DFT results

Q: What does rigid-ion Morse (force field) give for a (100) slab of monoclinic Mg2Ge3O8 [C2/m, #12] (film thickness 4.9 Å)?
A: The surface energy is 0.9 J/m².

Task: estimate the DFT (LDA) result for a (101) slab of tetragonal NiS [P42/mmc, #131] (film thickness 5.7 Å) (remark: doubtful: it includes the strain energy of another functional's geometry).
Answer: surface energy 0.6 J/m²

Q: What does DFT-PBEsol give for a (10-10) slab of trigonal PtCdAl2 [P-3m1, #164] (film thickness 10.7 Å)?
A: The surface energy is 1.0 J/m².

Task: estimate the MACE-MPA-0 (machine-learned potential) result for a (10-10) slab of anti-NiAs-type NbN (film thickness 5.1 Å).
Answer: surface energy 1.8 J/m²

Q: What does DFT-PBE give for a (111) slab of cubic Co3Cu [Pm-3m, #221] (film thickness 8.2 Å)?
A: The surface energy is 1.8 J/m².

Q: What does MEAM (force field) give for the (001) surface of Pt2Ni3 [C2/m] (4.1 Å film)?
A: The surface energy is 2.0 J/m².

Q: What does DFT-PBEsol give for a (110) slab of CsCl-type SiCo [Pm-3m, #221] (film thickness 5.9 Å) (remark: doubtful: it includes the strain energy of another functional's geometry)?
A: The surface energy is 1.3 J/m².

Q: What does DFT-PBEsol give for a (100) slab of orthorhombic CsO3Cl [Pmn21, #31] (film thickness 16.4 Å) (remark: doubtful: it includes the strain energy of another functional's geometry)?
A: The surface energy is 0.1 J/m².

Task: estimate the DFT-PBEsol result for a (11-20) slab of rhombohedral PbSiGe2 [R3m, #160] (film thickness 6.3 Å).
Answer: surface energy 0.7 J/m²

Task: estimate the CHGNet 0.3.0 (machine-learned potential) result for the (11-20) surface of PbGeSi4 [P3m1] (6.1 Å film).
Answer: surface energy 0.5 J/m²

Task: estimate the PBE+D3(BJ) result for a (111) slab of δ′-LiAl3 [Pm-3m, #221] (film thickness 7.0 Å) (remark: doubtful: it includes the strain energy of another functional's geometry).
Answer: surface energy 1.1 J/m²

Task: estimate the DFT-r2SCAN result for a (11-20) slab of trigonal HfZrNbN3 [P3m1, #156] (film thickness 9.6 Å) (remark: doubtful: it includes the strain energy of another functional's geometry).
Answer: surface energy 2.5 J/m²

Task: estimate the MEAM (force field) result for a (001) slab of cubic Fe [Fm-3m, #225] (film thickness 5.5 Å).
Answer: surface energy 2.4 J/m²
Measurements on Fe (Im-3m) find a mean surface energy of 2.1 J/m² (generally measured just below the melting point).

Task: estimate the PET-OMAD-S (machine-learned potential) result for a (100) slab of tetragonal B2Te5 [I4/m, #87] (film thickness 4.0 Å).
Answer: surface energy 0.3 J/m²

Task: estimate the DFT-PBEsol result for a (10-10) slab of trigonal Cu2InAlO4 [P-3m1, #164] (film thickness 8.0 Å).
Answer: surface energy 0.6 J/m²

Q: What does DFT-r2SCAN give for a (110) slab of tetragonal NbCo2Al [P4/mmm, #123] (film thickness 5.9 Å) (remark: doubtful: it includes the strain energy of another functional's geometry)?
A: The surface energy is 2.5 J/m².

Task: estimate the DFT-PBE result for a (11-20) slab of trigonal Rb2PdC2 [P-3m1, #164] (film thickness 5.3 Å) (remark: doubtful: it includes the strain energy of another functional's geometry).
Answer: surface energy 0.3 J/m²

Q: What does RPBE give for the (110) surface of rock-salt SrTe [Fm-3m] (7.1 Å film) (remark: doubtful: it includes the strain energy of another functional's geometry)?
A: The surface energy is 0.5 J/m².

Q: What does DFT-PBEsol give for the (110) surface of HfNiSi [F-43m] (10.1 Å film)?
A: The surface energy is 2.6 J/m².

Q: What does DFT-PBE give for a (100) slab of orthorhombic PdNiGeSi [Pmn21, #31] (film thickness 5.0 Å)?
A: The surface energy is 1.2 J/m².

Task: estimate the DFT-r2SCAN result for the (010) surface of CoNiGeSi [Pmn21] (10.5 Å film) (remark: doubtful: it includes the strain energy of another functional's geometry).
Answer: surface energy 2.3 J/m²

Q: What does DFT-PBEsol give for the (11-20) surface of BeGeAs2 [R3m] (7.6 Å film)?
A: The surface energy is 0.8 J/m².

Task: estimate the MS2 result for a (001) slab of orthorhombic CsI3 [Pnma, #62] (film thickness 5.2 Å) (remark: doubtful: it includes the strain energy of another functional's geometry).
Answer: surface energy 0.1 J/m²

Task: estimate the WC result for the (110) surface of B2 CoAl [Pm-3m] (4.0 Å film) (remark: doubtful: it includes the strain energy of another functional's geometry).
Answer: surface energy 2.5 J/m²